β-trisilicon tetranitride, point defect Ti_Si, charge -1, spin 1/2, about Cs symmetry, nucleus: N with 2 Si at 1.67 to 1.68 Å and 1 Ti at 1.93 Å, 1.93 Å from the atom with the most spin, mean of 2 alike by PBEsol on HSE06 geometries → isotropic part of the nitrogen-14 hyperfine tensor -3.36 MHz, ¹⁴N anisotropic hyperfine constant b (A∥ = a + 2b) -0.71 MHz, ¹⁴N quadrupole coupling constant e²qQ/h 1.07 MHz, integrated spin magnetization in the atom's Voronoi volume 0.022 electrons
wurtzite gallium mononitride (P63mc), (V_N + V_Ga) complex, charge +2, spin 1, about Cs symmetry, nucleus: N with 3 Ga at 1.92 to 1.93 Å, with the most spin, mean of 2 alike by r2SCAN on HSE06 geometries (remark: in a test radical the isotropic part was over 25% off the all-electron value) → isotropic part of the nitrogen-14 hyperfine tensor 29.1 MHz, ¹⁴N anisotropic hyperfine constant b (A∥ = a + 2b) 17.8 MHz